Calculated properties

Formula  Symmetry  Case  Functional  Remark  Result
CH2C(CH)CH2 on η2-CuAl(001), Al/Cu termination, axes chosen so that b < c < a  -  -  rev-vdW-DF2  this method missed its lab check  formation energy (against CH4(g) and H2(g)) 3.41 eV
amorphous In-Zn mixed oxide with a molar In-to-Zn ratio of 1:3  -  In atom (with a share of the trapped electrons; neighbours O at 2.14, 2.18, 2.26 and 2.41 Å; nearest metal In at 2.93 Å; 2.09 Å from the defect) at an O vacancy (charge 0; the missing O was bonded to 2 In and 1 Zn; nearest metals In at 2.0 Å, In at 2.1 Å, Zn at 2.6 Å, Zn at 2.8 Å and Zn at 3.4 Å)  DFT-r2SCAN  a learned potential made the glass; it may ionize in a larger cell  gain of s electrons in the atom's sphere (relative to the same atom without the defect) 0.12
(0001)-oriented α-Al2O3 with its surface hydroxylated to 15.3 bridging OH per nm²  -  C atom (in a molecule with no bond to the surface; bonded to 3 H and C; one of 4 alike) of intact adsorbed Hf(NEtMe)4, at a coverage of 0.73/nm²  HSE06 ΔSCF on r²SCAN+rVV10 geometries  not checked against measurements  core-level C 1s binding-energy shift (relative to C bonded to 3 H and C in gaseous Hf(NEtMe)4) -0.39 eV
hexagonal GaN  -  Mn_Ga–F_N pair, M_tot = 4 μ_B at q = 0, M_tot = 5 μ_B at q = -1  DFT-HSE06  one charge is never the lowest (negative U); may be a broken-symmetry spin state; it has rearranged away from the named sites  transition level above valence band (0/-1) 2.91 eV; transition level below conduction band (0/-1) 0.30 eV
α-cristobalite SiO2(101) with 4.9 single silanols per nm²  -  reaction O-H* + ZnMe2 → O-ZnMe* + CH4 (first ligand exchange), 1.63 nm² cell  RPBE//r²SCAN+rVV10  r2SCAN+rVV10 missed its lab check on barriers  activation barrier (from the adsorbed state) 0.75 eV; transition-state energy (relative to the separated reactants) 0.96 eV; reverse barrier (from the adsorbed products) 1.63 eV; overall barrier (largest rise from any state to a later one, desorption included) 0.96 eV
polar orthorhombic (Pca21) ZrO2 with Sc on 6.25% of the cation sites and Cl on 3.12% of the anion sites  -  stress-free, one quasi-random Zr30Sc2O62Cl2 cell, uniform polarization reversal with the polar and spacer layers swapping roles  DFT (LDA)  the same calculation in r2SCAN+rVV10 missed its lab check; real films switch at far lower fields  intrinsic coercive field from the path's steepest slope (forward) 11.7 MV/cm; intrinsic coercive field from the path's steepest slope (backward) 2.8 MV/cm
a-Hf0.5Zr0.5O2/a-SiO2 stack  -  O atom (bonded to 1 Zr at 2.05 Å and 2 Hf at 2.11 to 2.13 Å; 5.1 Å from the defect's centre; 2.8 Å into the amorphous Hf0.5Zr0.5O2 from the interface) at an O vacancy (charge 0; 5.6 Å into the amorphous Hf0.5Zr0.5O2 from the interface) in a stack  r²SCAN ΔSCF on HSE06 geometries  atoms' shifts narrowly missed their lab check; one small model of the interface; includes a wider rearrangement of the stack  core-level O 1s binding-energy shift (relative to the mean line inside the amorphous Hf0.5Zr0.5O2 without the defect) -0.02 eV
MoO2(NH2)Cl + NH3 → MoO2(NH2)2 + HCl (gas-phase protonolysis)  -  -  ωB97X-D3(BJ)  -  Mo-N distance (new bond in the first product) 1.93 Å; Mo-N Mayer bond order (new bond in the first product) 1.02; Hirshfeld charge on the Mo in the first product 0.94 e; H-Cl distance (new bond in the second product) 1.28 Å; H-Cl Mayer bond order (new bond in the second product) 0.99
baddeleyite (ZrO2)  -  Pt_Zr, M_tot = 2 μ_B at q = +2, M_tot = 1 μ_B at q = +1  DFT-r2SCAN  the same atoms are lower as another defect; one charge would lose its carrier to a band; the host also self-traps holes; from an extrapolated curve; such barriers missed their lab check, and real ones can be far lower  classical capture barrier from the configuration-coordinate curves (hole capture at charge +1) 0.18 eV; Marcus capture barrier (hole capture at charge +1) 0.19 eV
zinc-blende GaP  F-43m  Si_P, charge 0, spin 1/2, about Cs symmetry, nucleus: P with 4 Ga at 2.34 to 2.37 Å, 3.91 Å from the atom with the most spin  PBEsol on HSE06 geometries  probably depends on the cell's size; sensitive to the k-mesh  net spin on the atom (in its Voronoi cell) 0.021 electrons
amorphous In-Ga mixed oxide with a molar In-to-Ga ratio of 2:1  -  O atom (bonded to 3 In and 1 Ga; 2.57 Å from the defect) at an O vacancy (charge +2; the missing O was bonded to 2 In and 2 Ga; nearest metals In at 2.1 Å, Ga at 2.2 Å, In at 2.2 Å, Ga at 2.5 Å and Ga at 3.7 Å)  DFT-r2SCAN  not checked against measurements; a learned potential made the glass; without the cell's charged background, about 0.2 eV higher per unit of positive charge; with the core hole its sign may differ  initial-state O 1s binding-energy shift (relative to its element's mean in the defect-free film) 0.79 eV; initial-state O 1s binding-energy shift (relative to the same atom without the defect) 0.72 eV
interstitial oxygen near the interface between amorphous HfO2 and the underlying amorphous InGaZnO4  -  0.7 Å from interface 1 on the a-InGaZnO4 side, q = +1: 1 In + 1 O neighbours, q = -2: 1 Ga + 1 In + 1 Zn neighbours  DFT-HSE06  one site in one model; one charge is only metastable; the glass itself may hold the carrier; the defect moves or rebonds away from this site; its depth differs with its charge; this method missed its lab check; includes rebonding  mass-weighted displacement ΔQ between the charge states (0/-1) 15.0 amu^½ Å